Q: What does DFT (PBEsol) give for the band of the bend of OH bonded to Si (mixed with the Si-O stretch of OH bonded to Si; motion of the slab's own bonds; 3 modes per cell) at the reacting site before the step O-H* + Si(nPr)(OMe)3 → O-Si(OMe)3* + C3H8 on α-cristobalite SiO<sub>2</sub>(101) with a single-silanol density of 4.9 nm⁻² (1.6 nm² cell) (remark: such values missed their lab check in r2SCAN+rVV10)?
A: The harmonic wavenumber (intensity-weighted mean) is 991 cm-1.